Formula	Case	Functional	Remark	xx component of the bulk stress tensor at equal strain (x along the 5.24 Å in-plane cell vector, positive for tension) [GPa]	in-plane normal stress of the equally strained bulk transverse to the 5.24 Å lattice vector (positive in tension) [GPa]	Bulk shear stress magnitude τ at the same strain (in-plane, along the 5.24 Å cell edge) [GPa]	Surface stress along the 5.24 Å cell edge (tensile positive) [N/m]	Surface stress σs perpendicular to the 5.24 Å cell vector (negative if compressive) [N/m]	Unsigned shear surface stress along the cell's 5.24 Å side [N/m]
vacuum-separated ZrO2 (110) slab containing 8 cation planes and constructed from the non-centrosymmetric orthorhombic structure (space group Pca2_1)	polar c axis, +3% in-plane biaxial strain, unpassivated	r2SCAN+rVV10	not checked against measurements	11.78	9.80	0.02	-2.41	0.77	0.01